Calculated properties

Q: What does r2SCAN+rVV10 give for CoCp(CO)2 adsorbed on Si(100)-(2×1), with one F on each dimer atom (coverage 0.85 per nm², reacted: 1 of its O on 1 Si, 1 of its C on 1 Si, inserted into a surface bond, and in the surface 1 Si-Si bond opened) (remark: not checked against measurements; other products may be lower)?
A: The reactive adsorption energy from the gas (negative if exothermic) is -0.73 eV.